First-principles data

PbO (space group R3, no. 146) by r2SCAN with spin-orbit coupling -> Rashba coupling strength αR at the bottom of the conduction band in r2SCAN 0.76 eV Å, uniaxial spin fraction at the CB edge (r2SCAN) 45 %, overall uniaxial spin fraction at the conduction band minimum in r²SCAN 39 %, r2SCAN VBM valley splitting 0.000 meV
BiSeI (space group P3m1) by r2SCAN with spin-orbit coupling -> Rashba coupling strength αR at the bottom of the conduction band in r2SCAN 3.58 eV Å, uniaxial spin fraction at the CB edge (r2SCAN) 50 %, overall uniaxial spin fraction at the conduction band minimum in r²SCAN 50 %, r2SCAN VBM valley splitting 0.000 meV
Li₄ScMgBi₃ (space group C222₁, no. 20) by r2SCAN with spin-orbit coupling -> Rashba coupling strength αR at the bottom of the conduction band in r2SCAN 0.19 eV Å, uniaxial spin fraction at the CB edge (r2SCAN) 64 %, overall uniaxial spin fraction at the conduction band minimum in r²SCAN 64 %, r2SCAN VBM valley splitting 0.000 meV
Tl₃PbNbO₅ (space group Cm, no. 8) by r2SCAN with spin-orbit coupling -> Rashba coupling strength αR at the bottom of the conduction band in r2SCAN 0.13 eV Å, uniaxial spin fraction at the CB edge (r2SCAN) 95 %, overall uniaxial spin fraction at the conduction band minimum in r²SCAN 95 %, r2SCAN VBM valley splitting 0.000 meV
Cs2GeI4Br2 (space group Imm2) by r2SCAN with spin-orbit coupling -> Rashba coupling strength αR at the bottom of the conduction band in r2SCAN 0.72 eV Å, uniaxial spin fraction at the CB edge (r2SCAN) 99 %, overall uniaxial spin fraction at the conduction band minimum in r²SCAN 98 %, r2SCAN VBM valley splitting 0.000 meV